Simulation summary

Within AM05, PtNi₃Nb₈ in C2/m is found to have a density of states within about 0.4 eV of the Fermi energy of 0.853 states/eV per atom.
Within DFT-HSE06, ordered Hf₀.₂₅Zr₀.₇₅CoPdIn in P-43m (remark: doubtful: it includes the strain energy of another functional's geometry) is found to have a formation enthalpy of -0.7 eV/atom.
ZnHgPbTe₃ in I4mm (P = 4 GPa) was studied in PBEsol+D3(BJ), where its calculated band gap E_g equals 0.0 eV.
fluorite-type bismuth tetroxide was studied in rSCAN (remark: doubtful: it includes the strain energy of another functional's geometry), where its formation enthalpy equals -1.0 eV/atom.
C₂H₆Cl₅SeTa in Cmc2₁ (P = 1 GPa) was studied in HSE06+D3, where its largest H–ligand distance in the first coordination shell equals 1.087 Å and its volumetric strain equals -9.010 %.
Within RPA@r2SCAN, AlWGe in I4mm is found to have a formation enthalpy of 0.0 eV/atom.
Within DFT (LDA), C11H24Cl6In2Te2 in P-1 (remark: doubtful: it includes the strain energy of another functional's geometry) is found to have a formation enthalpy of -0.4 eV/atom.
Within DFT-r2SCAN, Sc3Ta2N5O2 in I4/mmm is found to have a formation enthalpy of -1.8 eV/atom.